Simulation summary

r²SCAN predicts that cubic In₄Au₃PdZr₄Mg₄ in P4̄3m, No. 215 has a ΔH_mix relative to MgZrPdIn (F4̄3m) and MgZrAuIn (F4̄3m) of -7.803 meV/atom.